formula, space group, system, theory, remark, result
SiH3 adsorbed on Si-terminated HfSi(210) (axes b < c < a), -, -, rev-vdW-DF2, -, q_Bader(ads) -0.49 e; change in work function due to adsorption of one adsorbate per 1.07 nm² -0.19 eV; top harmonic vibrational frequency of the adsorbed species 2144 1/cm
the reaction RhCp(CO)2* → Rh(CO)2* + (Cp)* on Rh(100), -, -, RPBE//rev-vdW-DF2, -, ETS − E(gas-phase reactant) -1.63 eV
a-SnO2, -, "one Ar atom, at one cell's bottleneck, in a ring of 5 Sn and 5 O atoms, centred 1.59 Å from the nearest atom of the undisturbed glass, closest contact Ar to O 2.43 Å, at the transition state", r2SCAN+rVV10, a learned potential made the glass; bonds of the glass change; a lower path may be missing, net charge on the Ar atom by Bader partitioning -0.02 e; max. atomic displ. (host atoms) 1.22 angstrom; energy cost of deforming the glass 3.17 eV; residual strain energy after gas removal 0.70 eV
N2O* → N2* + O* on Ru(0001) precovered with 9.8 O/nm², -, simulation cell of 1.02 nm² in the surface plane, harmonic transition-state theory on optB88-vdW//rev-vdW-DF2, "the same calculation in rev-vdW-DF2 missed its lab check on clean surfaces' barriers; the barrier may be too high, as the path starts above the reactants' lowest state", "log10 k_fwd (s⁻¹) at 200 °C 8.7; log10 k_fwd (s⁻¹) at 300 °C 9.3; log10 k_fwd (s⁻¹) at 400 °C 9.7; log10 of the reverse rate coefficient in s⁻¹ per surface site at 300 °C, for unit coverages of the reacting species -10.7; common logarithm of the reaction probability per surface collision from the gas phase at 300 °C, layer blocking not included -0.4"
wurtzite AlN, P63mc, "B on Al's site next to interstitial N, charge 0, spin 1/2, about Cs symmetry, nucleus: Al with 5 N at 1.92 to 2.07 Å, 2.07 Å from the atom with the most spin", PBEsol on HSE06 geometries, the isotropic part lacks core polarization, a_iso(²⁷Al) -9.37 MHz; b(²⁷Al) = (A∥ − A_iso)/2 0.52 MHz
bixbyite indium sesquioxide, "Ia-3, No. 206", "Ca on the In site (CaIn), on In bonded to 6 O at 2.18 Å on average, magnetization 2 μB per cell at charge +1 and 1 μB per cell at charge 0", HSE06 hybrid DFT, the same atoms are lower as another defect; such energies were too low in their lab check, "Eem^vert (e⁻ capture, initial q = +1) 1.04 eV"
"atomic N adsorbed on GaN(10-10), with one NH2 on each top Ga and one H on each top N", -, "coverage 1.01 per nm², reacted: N2H2 (with NH2 from the surface, on Ga)", r2SCAN+rVV10, not checked against measurements; other products may be lower, reactive adsorption energy relative to the gas-phase molecule (negative = exothermic) -2.56 eV
ruthenium at the coincidence-lattice interface between Rh(111) and the N-terminated (000-1) face of wurtzite-structure AlN, -, "one solute atom per 0.75 nm², with AlN strained -0.1% and -0.1% to fit a 4:3 surface-cell match at 30° rotation", DFT (PBEsol), "not checked against measurements; an idealized interface, with no sites tried inside the AlN", "ΔE_seg for the most stable segregation site, bulk Rh substitutional reference (negative = attractive) -0.09 eV"
Al–O bond cleavage in AlF2(H2O)-OAl(OH)2(H2O) (a cluster model of Al2O3) by HF in aqueous solution, -, "explicit solvation by 3 further H2O, 1 mol dm⁻³ etchant, mechanism in which the metal first coordinates the new ligand", r2SCAN-D4/SMD//B3LYP-D4, "this method missed its lab check; the change with temperature is unreliable; the metal has fewer neighbors than in many solids, so may react far more easily than its film; the metal may hold too few waters; ωB97M-V's barriers on metals are below measured ones; forms with a further bridge, which can be much lower, were left out", base-10 logarithm of the per-bond Eyring rate in s⁻¹ at 80 °C and an etchant concentration of 1 mol L⁻¹ 7.1
unsupported 6-cation-layer (001) slab cleaved from ferroelectric o-Hf0.5Zr0.5O2 (Pca21), -, "polar c axis, alternating Hf and Zr planes, 2 NH3 adsorbed on each surface per 26 Å² cell, surfaces labeled by the as-cut polarization", PBEsol on r2SCAN+rVV10 geometries, "not checked against measurements; the film left that phase as it relaxed, and what it became depends on the search; sensitive to the arrangement of H", vacuum level on the side the polarization points toward minus that on the opposite side -0.01 eV
zinc(II) oxide, -, "C on the O site (CO), net magnetization 3 μB (q = +1), 2 μB (q = 0)", DD-r2SCAN, one charge is never the lowest (negative U); such values missed their lab check, "Eem^vert (e⁻ capture, initial q = +1) 0.59 eV; vertical photoionisation energy for electron release from charge state 0 2.36 eV; vertical luminescence energy for valence-band hole capture, initial defect charge 0 0.99 eV; vertical valence-band-to-defect transition energy, initial charge +1 2.76 eV"
subsurface F_i in Mo(100), -, "1.3 × 10¹⁴ F atoms/cm², most stable position in the 2.15–4.3 Å depth range", rev-vdW-DF2, -, "wavenumber ν̃ of the lowest of three localised fluorine vibrations in a static lattice 361 1/cm; F vib. freq. (fixed host, 2nd highest of 3 modes) 533 1/cm; highest of three vibrational eigenfrequencies with only the F atom free to move 536 1/cm"
non-crystalline In-Ga oxide of metal composition In:Ga = 1:1, -, "Ga atom (bonded to 4 O; 3.56 Å from the defect) at an O vacancy (charge +2; the missing O was bonded to 4 In; nearest metals In at 2.1 Å, In at 2.2 Å, In at 2.2 Å, In at 2.2 Å and Ga at 3.4 Å)", r2SCAN meta-GGA, "not checked against measurements; a learned potential made the glass; without the cell's charged background, about 0.2 eV higher per unit of positive charge; with the core hole its sign may differ", "Ga 1s BE shift (initial state only) vs. mean Ga BE of the defect-free film 0.14 eV; ΔEB(Ga 1s, initial state) with respect to the same site in the defect-free cell 0.27 eV"
a-In–Ga–Zn–O with cation ratio In:Ga:Zn = 3:2:1, -, "In atom (bonded to 4 O; 3.88 Å from the defect) at interstitial H (charge -1; as H on metal; nearest metals Ga at 1.5 Å, In at 2.3 Å, Ga at 3.4 Å, Ga at 3.7 Å and Zn at 3.8 Å)", LAK on r2SCAN geometries, "such values missed their lab check, which had only other elements; a learned potential made the glass; usually not the lowest form at this charge; includes a lasting rearrangement of the glass", ¹¹⁵In quadrupolar coupling constant C_Q -136 MHz
OsAl, Pm-3m, "free-standing 1.91 nm thick (110) film, 9 atomic layers, 300 K, current along [001]", RPBE on rescaled r2SCAN geometries, not checked against measurements, ballistic conductance per unit width at E − EF = -0.2 eV 29.3 G₀/nm; ballistic conductance per unit width at E − EF = -0.1 eV 28.1 G₀/nm; ballistic conductance per unit width at E − EF = +0.1 eV 26.2 G₀/nm; ballistic conductance per unit width at E − EF = +0.2 eV 24.6 G₀/nm
silicon carbodiimide nitride, "Aea2, No. 41", Sc on the Si site (ScSi), DD-RSH-CAM, this method missed its lab check on levels, photoluminescence linewidth at 300 K for recombination of a conduction-band electron with the defect in charge state 0 0.61 eV
single F-for-O substitution in an amorphous oxide with cation composition In:Ga:Zn = 3:1:1, -, "O site, d(In–O) = 2.06, 2.06, 2.17 Å in the defect-free cell, EF = E_CBM, chemical potentials from ½F2 and ½O2", HSE06 (relaxed in HSE06), a learned potential made the glass; not checked against measurements; one site in one model; it settled at another place or with other bonds; includes a lasting rearrangement of the glass, energy required to form the defect in charge state +1 -1.70 eV
bare Cu(111), -, "Si atom (in SiH3; bonded to 3 H, and to 3 Cu of the surface) of the adsorbed product of the step SiH3(NiPr2) → SiH3* + NiPr2*, coverage 1.14 per nm²", r2SCAN ΔSCF on r2SCAN+rVV10 geometries, not checked against measurements; the product may have lower forms, "vacuum-referenced Si 2p3/2 BE shift (adsorbate-free substrate's work function added) from the gas-phase SiH3(NiPr2) value for Si with bonds to 3 H and N -1.91 eV; initial-state part of the Si 2p3/2 shift (relative to Si bonded to 3 H and N in gaseous SiH3(NiPr2), after adding the adsorbate-free surface's work function) 1.15 eV; final-state (screening) part of the Si 2p3/2 shift (relative to Si bonded to 3 H and N in gaseous SiH3(NiPr2), after adding the adsorbate-free surface's work function) -3.06 eV"
cubic Y2O3, Ia-3, "Cl on O's site, charge -1, spin 1, about C1 symmetry, nucleus: Cl with 4 Y at 2.54 to 2.75 Å and 2 O at 2.90 Å, part of the defect, 2.66 Å from the atom with the most spin", DD-PBE0 on HSE06 geometries, the isotropic part lacks core polarization, a_iso(³⁵Cl) 6.17 MHz; anisotropic ³⁵Cl hyperfine parameter b (A∥ = a + 2b) 0.36 MHz
trinickel aluminide, "Pm-3m, No. 221", "anti-site disordering, LRO parameter η = 0.00 (η = 1 perfectly ordered, η = 0 random), spins initialized parallel", DFT (PBEsol), -, calculated density 7.65 g/cm^3; ΔV/V0 vs. the defect-free crystal with equal site count (uncertainty ≥ 0.5 percentage points) 1.5 %
amorphous SiO2 with 4.1 OH per nm², -, "C atom (in C6H18N3Ta; bonded to 3 H and N; one of 6 alike) of the adsorbed product of the step O-H* + O-Ta(NMe2)4* → (O)2Ta(NMe2)3* + HNMe2 (earlier: Ta(NMe2)5 binds at O-H and loses NMe2 as HNMe2), coverage 0.69 per nm²", HSE06 ΔSCF on r2SCAN+rVV10 geometries, "its lab check passed, but had no case like this; one small patch, and a learned potential made the glass; the surface is metastable, as it has a lower form; the product may have lower forms", "C 1s core-level binding energy (CLBE, from the surface's pre-adsorption vacuum level, aligned to one measured peak) 290.95 eV"
gallium(III) arsenide, -, "O–H complex (O_As–H_i), charge 0, C3v symmetry, local vibrational mode: the 3rd highest of 4, shared by the defect's O and H, 2-fold degenerate", r2SCAN meta-GGA, the cell may be too small, fractional contribution of the defect's oxygen atom to the kinetic energy of the mode 0.70; fractional contribution of the defect's hydrogen atom to the kinetic energy of the mode 0.20; mode KE fraction on one Ga at 2.00 Å from defect O (max. of 3 values) 0.02; mode KE fraction on one Ga at 2.00 Å from defect O (2nd highest of 3 values) 0.02; mode KE fraction on one Ga at 2.00 Å from defect O (3rd highest of 3 values) 0.02
wurtzite BeO with Mg on 41.7% of the cation sites, -, "stress-free, one quasi-random Be28Mg20O48 cell, uniform polarization reversal through the layered hexagonal structure", DFT (PBEsol), -, switched charge density along c divided by two (Ps) 93.3 μC cm⁻²
Si–Ge bond cleavage in Si(SiH3)2(OH)-GeH3 (a cluster model of SiGe) by HF2⁻ in aqueous solution, -, "microsolvated by 3 extra waters, 1 mol/L etchant, associative route", PBE0-D3(BJ)/SMD//B3LYP-D4, this method missed its lab check; the change with temperature is unreliable; ωB97M-V's barriers for Ge and SiGe are far above those from measured etch rates, base-10 logarithm of the per-bond Eyring rate in s⁻¹ at 80 °C and an etchant concentration of 1 mol L⁻¹ 3.1
α-aluminium oxide, -, "Re on the Al site (ReAl), charge +2, spin 1, about C1 symmetry, nucleus: O with 1 Re at 1.88 Å and 3 Al at 1.89 to 2.12 Å, 1.88 Å from the atom with the most spin", HSE06 hybrid DFT, -, principal component of A(¹⁷O) with the smallest absolute value 4.80 MHz; principal component of A(¹⁷O) with the second-largest magnitude 6.06 MHz; largest-magnitude principal value of the ¹⁷O hyperfine tensor -12.9 MHz; core contribution to the ¹⁷O Fermi contact term 3.44 MHz
α-AlF3(01-12) plus one AlF3 unit, -, "reaction Al(DME)* + 3 F* → AlF3(DME)(g) (DME = 1,2-dimethoxyethane) at the added Al atom (originally bonded to 5 F), lateral cell area of 1.92 nm²", HSE06-D3(BJ)//r2SCAN+rVV10, not checked against measurements; a state may be metastable, etch product desorption energy 3.52 eV
the gas-phase dissociation GaMe2(NEtMe) → GaMe(NEtMe) + CH3, -, -, CCSD(T)//ωB97X-D3(BJ), not checked against measurements, BDE(0 K) 3.32 eV
antipolar orthorhombic Pbca ZrO2 with 1.56% uncompensated O vacancies on the O sites, -, "epitaxially matched to polar-phase (111) at +2% in-plane biaxial strain, oriented to minimize its own energy, Zr32O63 cell", HSE06 on r2SCAN+rVV10 geometries, not checked against measurements, calculated E_gap (counting any defect levels) 2.13 eV
non-crystalline In-Zn oxide of metal composition In:Zn = 1:2, -, "O atom (bonded to 3 In and 1 Zn; 3.14 Å from the defect) at interstitial H (charge -1; as H on metal; nearest metals Zn at 1.6 Å, Zn at 1.8 Å, Zn at 2.5 Å, In at 2.9 Å and Zn at 3.3 Å)", r2SCAN meta-GGA, such values missed their lab check; a learned potential made the glass; usually not the lowest form at this charge, ¹⁷O quadrupole coupling constant (C_Q) -1.99 MHz; quadrupolar asymmetry parameter ηQ 0.54
"H-terminated Si0.5Ge0.5(100)-(2×1), one H per dimer atom, with Cl replacing H at 0.8 nm⁻²", -, "recoil ejection of SiCl from the surface, one run with SiCl recoiling as a unit at an initial 8.045 eV along the outward normal, bound to the surface by 3 Si–Ge bonds, its Si starting 1.94 Å below the uppermost atom, 1.22 nm² supercell at 0 K", r2SCAN molecular dynamics, -, net restoring force F acting on the recoiling SiCl at 10.32 fs 3.20 eV/Å; net restoring force F acting on the recoiling SiCl at 23.74 fs 4.16 eV/Å; net restoring force F acting on the recoiling SiCl at 36.56 fs 2.42 eV/Å; net restoring force F acting on the recoiling SiCl at 54.16 fs 1.66 eV/Å; net restoring force F acting on the recoiling SiCl at 73.96 fs 1.25 eV/Å; net restoring force F acting on the recoiling SiCl at 98.16 fs 0.86 eV/Å
non-crystalline In-Zn oxide of metal composition In:Zn = 1:3, -, "O atom (bonded to 3 In and 1 Zn at 2.08 to 2.35 Å), undefected host, quenched structure no. 5", LAK on r2SCAN geometries, such values missed their lab check; a learned potential made the glass, ¹⁷O quadrupole coupling constant (C_Q) 1.94 MHz
"Al substituting for In, with F added, near the a-HfO2/a-In2O3 interface", -, "z = 3.0 Å into amorphous In2O3, with z = 0 at interface 1", HISS, one site in one model; a metastable level in HSE06; the glass itself may hold the carrier; involves a charge at which the stack's own anions bond to each other; the same calculation in HSE06 missed its lab check, +1/0 trap level above the valence band edge of amorphous In2O3 2.48 eV